DFT results

α-AlF3(01-12) at its fivefold site, ligand transfer F* + Si(CH3)3(NMe2) → NMe2* + SiF(CH3)3, which hands NMe2 to a top Al atom (originally bonded to 5 F), 1.92 nm² cell by r2SCAN+rVV10 -> N-Al separation at the saddle point (bond formed in the reaction) 1.93 Å, Si-F separation at the saddle point (bond formed in the reaction) 1.83 Å, interatomic Si-N distance in the activated complex (bond cleaved by the reaction) 2.77 Å, interatomic F-Al distance in the activated complex (bond cleaved by the reaction) 1.77 Å, lower bound on the imaginary frequency of the transition state 131 cm^-1